According to r2SCAN+rVV10, NaTlCl3 [R3] has a lowest optical vibration at Γ of 41 cm⁻¹, a highest vibration at Γ, with the longitudinal shift of 268 cm⁻¹ and a polar coupling factor 1/ε∞ − 1/ε0 of 0.189.

According to r2SCAN+rVV10, NaScSe$_{2}$ [P3m1] has a lowest optical vibration at Γ of 94 cm⁻¹ and a highest vibration at Γ, with the longitudinal shift of 305 cm⁻¹.

At the r2SCAN+rVV10 level, AgSb$_{2}$Se$_{3}$Cl [C2/m] shows a lowest optical vibration at Γ of 20 cm⁻¹ and a highest vibration at Γ, with the longitudinal shift of 239 cm⁻¹.

At the r2SCAN+D4 level, ZnAs$_{2}$O$_{3}$Cl$_{2}$ [Pnma] shows a lowest optical vibration at Γ of -69 cm⁻¹ and a highest vibration at Γ, with the longitudinal shift of 870 cm⁻¹.

At the r2SCAN+rVV10 level, NaPF6 [P63] shows a lowest optical vibration at Γ of 28 cm⁻¹ and a highest vibration at Γ, with the longitudinal shift of 919 cm⁻¹.

According to r2SCAN+rVV10, Na4Al3Si3O12Cl [P-43n] has a lowest optical vibration at Γ of 78 cm⁻¹ and a highest vibration at Γ, with the longitudinal shift of 1080 cm⁻¹.

According to r2SCAN+rVV10, TlBiSe$_{2}$ [R$\bar{3}$m] has a lowest optical vibration at Γ of 44 cm⁻¹ and a highest vibration at Γ, with the longitudinal shift of 160 cm⁻¹.

At the r2SCAN+rVV10 level, defect chalcopyrite CdIn$_{2}$Te$_{4}$ shows a lowest optical vibration at Γ of 46 cm⁻¹ and a highest vibration at Γ, with the longitudinal shift of 185 cm⁻¹.

According to r2SCAN+rVV10, RbLiSn$_{2}$Te$_{3}$ [R3m] has a lowest optical vibration at Γ of 43 cm⁻¹ and a highest vibration at Γ, with the longitudinal shift of 350 cm⁻¹.

At the r2SCAN+rVV10 level, RbPd$_{2}$Se$_{3}$ [R$\bar{3}$m] shows a lowest optical vibration at Γ of 46 cm⁻¹ and a highest vibration at Γ, with the longitudinal shift of 250 cm⁻¹.

At the r2SCAN+rVV10 level, NaBe$_{4}$P$_{3}$ [R$\bar{3}$m] shows a lowest optical vibration at Γ of 117 cm⁻¹ and a highest vibration at Γ, with the longitudinal shift of 688 cm⁻¹.

At the r2SCAN+rVV10 level, Na$_{4}$HgAs$_{2}$ [R$\bar{3}$m] shows a lowest optical vibration at Γ of 32 cm⁻¹ and a highest vibration at Γ, with the longitudinal shift of 259 cm⁻¹.

According to r2SCAN+rVV10, PbCuScS$_{3}$ [Cmcm] has a lowest optical vibration at Γ of 22 cm⁻¹ and a highest vibration at Γ, with the longitudinal shift of 335 cm⁻¹.

At the r2SCAN+rVV10 level, defect chalcopyrite HgAl$_{2}$Te$_{4}$ shows a lowest optical vibration at Γ of 42 cm⁻¹ and a highest vibration at Γ, with the longitudinal shift of 337 cm⁻¹.

At the r2SCAN+rVV10 level, MgSO$_{4}$ [Cmcm] shows a lowest optical vibration at Γ of 157 cm⁻¹ and a highest vibration at Γ, with the longitudinal shift of 1304 cm⁻¹.

At the r2SCAN+rVV10 level, NaAlSiO$_{4}$ [Pna2$_{1}$] shows a lowest optical vibration at Γ of 92 cm⁻¹ and a highest vibration at Γ, with the longitudinal shift of 1118 cm⁻¹.

At the r2SCAN+rVV10 level, TlIClF [P2$_{1}$/m] shows a lowest optical vibration at Γ of 20 cm⁻¹ and a highest vibration at Γ, with the longitudinal shift of 405 cm⁻¹.

According to r2SCAN+D4, Sb(TeO$_{3}$)F [P2$_{1}$] has a lowest optical vibration at Γ of 64 cm⁻¹, a highest vibration at Γ, with the longitudinal shift of 827 cm⁻¹ and a least principal static permittivity of 12.47.

According to r2SCAN+rVV10, CdIBr [Pmmn] has a lowest optical vibration at Γ of 32 cm⁻¹, a highest vibration at Γ, with the longitudinal shift of 164 cm⁻¹ and a least principal static permittivity of 5.82.

According to r2SCAN+rVV10, Zn$_{2}$(TeO$_{3}$)Cl$_{2}$ [P2$_{1}$/m] has a lowest optical vibration at Γ of 29 cm⁻¹, a highest vibration at Γ, with the longitudinal shift of 766 cm⁻¹ and a least principal static permittivity of 6.93.

At the r2SCAN+rVV10 level, LuIn$_{7}$P$_{8}$S$_{32}$ [I$\bar{4}$] shows a lowest optical vibration at Γ of -29 cm⁻¹ and a highest vibration at Γ, with the longitudinal shift of 586 cm⁻¹.

According to r2SCAN+rVV10, Na3PO4 [Cmcm] has a lowest optical vibration at Γ of 16 cm⁻¹ and a highest vibration at Γ, with the longitudinal shift of 1103 cm⁻¹.

According to PBEsol, NiSi4 [R3m] has a lowest optical vibration at Γ of 31 cm⁻¹, a highest vibration at Γ, without the longitudinal shift of 500 cm⁻¹ and a root-mean-square frequency of the vibrations of 300 cm⁻¹.

According to r2SCAN+rVV10, ScOBr [Pmmn] has a lowest optical vibration at Γ of 48 cm⁻¹, a highest vibration at Γ, with the longitudinal shift of 640 cm⁻¹ and a least principal static permittivity of 4.92.

According to r2SCAN, Pt$_{8}$Si [Cmmm] has a lowest optical vibration at Γ of 48 cm⁻¹ and a highest vibration at Γ, without the longitudinal shift of 388 cm⁻¹.

At the r2SCAN+rVV10 level, MgCuP [Pnma] shows a lowest optical vibration at Γ of 76 cm⁻¹ and a highest vibration at Γ, with the longitudinal shift of 363 cm⁻¹.

At the r2SCAN+rVV10 level, TlPbSCl [P-1] shows a lowest optical vibration at Γ of 25 cm⁻¹ and a highest vibration at Γ, with the longitudinal shift of 293 cm⁻¹.

According to r2SCAN+rVV10, Cs$_{2}$ZrO$_{3}$ [Cmcm] has a lowest optical vibration at Γ of 50 cm⁻¹ and a highest vibration at Γ, with the longitudinal shift of 731 cm⁻¹.

According to r2SCAN+rVV10, TlCdCl3 [Pnma] has a lowest optical vibration at Γ of 26 cm⁻¹, a highest vibration at Γ, with the longitudinal shift of 245 cm⁻¹ and a polar coupling factor 1/ε∞ − 1/ε0 of 0.175.

At the r2SCAN+D4 level, AcTeBr [Pmmn] shows a lowest optical vibration at Γ of -17 cm⁻¹ and a highest vibration at Γ, with the longitudinal shift of 166 cm⁻¹.

At the r2SCAN level, Er$_{5}$Ga$_{3}$ [P6$_{3}$/mcm] shows a lowest optical vibration at Γ of -38 cm⁻¹ and a highest vibration at Γ, without the longitudinal shift of 172 cm⁻¹.

At the r2SCAN+rVV10 level, KSbTe$_{2}$ [C2/c] shows a lowest optical vibration at Γ of 27 cm⁻¹ and a highest vibration at Γ, with the longitudinal shift of 178 cm⁻¹.